Calculations on a neutral vacant As site (VAs) (next to 3 Al and 1 In) in In$_{4}$Al$_{3}$P$_{4}$As$_{3}$ in P1 (supercell of 28 atoms) with HSE06 hybrid DFT (remark: doubtful: a hybrid seldom loses a moment, so this one has probably kept a false state from its start) yield a computed maximum gap around the Fermi energy of 1.330 eV, a computed energy gap between occupied and unoccupied states of 0.000 eV, a total spin magnetic moment of the cell of 0.000 μ_B and a maximum local spin moment of 0.000 μ_B.

With DFT (PBEsol), we obtain for Ti$_{5}$In$_{6}$ in Immm a θ$_{D}$ from the mean sound velocity of 293.0 K.

Calculations on the (11$\bar{2}$0) face of Ga$_{3}$AlP$_{2}$Sb$_{2}$ in R3m (4.1 Å thick film) with HSE06 hybrid DFT yield a computed bandgap energy of 2.27 eV.

With PET-OMAD-S (machine-learned potential), we obtain for a neutral H interstitial in Ti6ZnSn in Pm-3 (32-atom cell, from the pure elements) a formation energy of -0.75 eV.

With mBEEF, we obtain for BaMgCuAs2 in I-4m2 (remark: doubtful: it includes the strain energy of another functional's geometry) a ΔE$_{f}$ of -0.77 eV per atom.

Calculations on Ti$_{3}$Nb$_{3}$Pt$_{2}$ in R32 with DFT (PBEsol) yield a density of states within about 0.4 eV of the Fermi energy of 0.756 states/eV per atom.

Calculations on a (100) film of LaRhPdSbAs (film thickness ~9 Å, plane indexed on the ordered lattice, Ir replacing the outermost Rh atoms) with DFT (PBEsol) yield a mean nearest-neighbor separation of 2.635 Å, a thickness between the outermost atoms of 7.275 Å and a nearest-neighbour distance from a substitution site to the rest of the slab of 2.385 Å.

With HSE12s, we obtain for the (100) face of TaMo in P4/nmm (8.0 Å thick film) a computed bandgap energy of 0.00 eV.

With r2SCAN meta-GGA, we obtain for Cd$_{4}$ZnS$_{5}$ in Imm2 an average volume per atom of 24.2 Å³/atom.

With PBEsol+DMFT, we obtain for Ga incorporated on the Co sublattice (GaCo) (site 3 of 3) in Mn$_{3}$Co$_{4}$Pt in P$\bar{4}$m2 (substituted fraction x = 1/16) a largest long-lived d-shell local moment in the paramagnetic state of 3.541 μ_B and a max. d-shell μ$_{inst}$ of 3.709 μ_B.

With HISS, we obtain for a sheet of HfSnPtSe$_{6}$ a computed maximum gap around the Fermi energy of 1.994 eV and a computed energy gap between occupied and unoccupied states of 1.994 eV.

Calculations on aluminum replacing cadmium in perovskite CsCdF3 (1 in 7) with DFT-LDA (remark: doubtful: it includes the strain energy of another functional's geometry) yield a substitutional energy of -3.61 eV.

With HSE06+D3, we obtain for a sheet of CaFAt in P4/nmm (2-layer) a CBM depth below vacuum of 2.28 eV.

Calculations on a sheet of 1T'-WTe$_{2}$ in P2$_{1}$/m (2-layer) with rVV10 yield a density of states within about 0.2 eV of the Fermi energy of 0.189 states/eV per atom.

With HSE06 hybrid DFT, we obtain for In$_{2}$Ga$_{3}$P$_{4}$Sb in Cm a computed maximum gap around the Fermi energy of 0.362 eV and a computed energy gap between occupied and unoccupied states of 0.362 eV.

Calculations on S incorporated on the P sublattice (SP) in chalcopyrite BeSiP$_{2}$ (substituted fraction x = 1/32) with r2SCAN meta-GGA yield a unit cell dimension a of 5.116 Å, a c lattice constant of 10.17 Å, an average nearest-neighbor distance at the 4-coordinate dopant site of 2.267 Å and a per-atom volume change ΔV/V$_{0}$ of -0.312 %.

Calculations on neutral antisite Ti on the Li sublattice (TiLi) in LiTi$_{3}$O$_{6}$ in R3 (supercell of 40 atoms) with HSE06 hybrid DFT (remark: doubtful) yield a total spin magnetic moment of the cell of 1 μ_B and a maximum local spin moment of 0.695 μ_B.

Experiment gives HfO2 (phase not stated) an electron affinity of 2.7 eV. Calculations on the (100) face of HfO$_{2}$ in Pmn2$_{1}$ (3.4 Å thick film) with DFT (PBEsol) yield a CBM depth below vacuum of 3.22 eV.

Calculations on Sc substituting for Ca (16-fold site) in Ca3Au2Ga7 in C2/m (1 in 9) with HSE06 hybrid DFT yield a density of states within about 0.4 eV of the Fermi energy of 0.296 states/eV per atom.

With r2SCAN+SOC, we obtain for the (110) face of ZrTi$_{2}$C$_{3}$ in I4/mmm (8.9 Å thick film) a work function φ of 4.13 eV.

Calculations on neutral antisite Ru on the Al sublattice (RuAl) (8-fold site) in Ru$_{3}$PtAl$_{4}$ in R$\bar{3}$m (supercell of 32 atoms) with r2SCAN meta-GGA yield a mean outward displacement of first-shell atoms from the defect site of 0.012 Å and a largest host-atom relaxation distance of 0.057 Å.

With DFT (PBEsol), we obtain for the (001) face of La$_{2}$WN$_{4}$ in Fddd (13.1 Å thick film) a specific surface energy of 0.98 J/m2.

With r2SCAN meta-GGA, we obtain for a neutral vacant C site (Va$_{\mathrm{C}}$) (site 2 of 3) in monoclinic V$_{6}$C$_{5}$ in C2/m (33-atom host supercell, V-rich regime) a formation energy of 0.15 eV.

With rev-vdW-DF2, we obtain for TiMo$_{2}$W$_{3}$PtAl in P1 a density of states within about 0.4 eV of the Fermi energy of 0.909 states/eV per atom.

Calculations on the (11$\bar{2}$0) face of alpha-Fe$_{2}$O$_{3}$ (9.4 Å thick film) with HSE06 hybrid DFT yield a maximum local spin moment of 4.118 μ_B.

Calculations on Sc2AsPO8 in Amm2 with GAM (remark: doubtful) yield a harmonic mean of the directional hole effective masses of 1.911 m_0.

With r2SCAN meta-GGA, we obtain for a neutral Sc self-interstitial (Sc$_{\mathrm{i}}$) in ScMnAsO in P4/nmm (supercell of 32 atoms) a density of states within about 0.4 eV of the Fermi energy of 0.458 states/eV per atom, a DOS spin polarization near E$_{F}$ of 2.33 % and a maximum local spin moment of 3.557 μ_B.

With HSE06 hybrid DFT, we obtain for a neutral Nb-on-Hf antisite (site 3 of 3) in Hf3Nb3TiC7 in Cm (42-atom cell, from the pure elements) (remark: doubtful: it includes the strain energy of another functional's geometry) a formation energy of 0.77 eV.

With vdW-DF2, we obtain for RhPCl$_{2}$ in P3m1 a shear modulus (VRH average) of 16.49 GPa, a polycrystalline Young's modulus (Hill) of 42.91 GPa, an elastic modulus C$_{11}$ of 95.26 GPa, an elastic modulus C$_{12}$ of 29.32 GPa and an elastic modulus C$_{13}$ of 13.59 GPa.

With DFT (PBEsol), we obtain for FeCoPt in P$\bar{6}$m2 a polycrystalline longitudinal sound velocity of 5.191 km/s, a speed of sound (shear waves, polycrystal) of 2.747 km/s and a θ$_{D}$ from the mean sound velocity of 394.3 K.

With r2SCAN meta-GGA, we obtain for the (11$\bar{2}$0) face of In$_{2}$GaNSb$_{2}$ in P3m1 (10.3 Å thick film) a specific surface energy of 0.13 J/m2.

With HSEsol, we obtain for Sn3GeO8 in Immm a computed maximum gap around the Fermi energy of 2.715 eV and a computed energy gap between occupied and unoccupied states of 2.715 eV.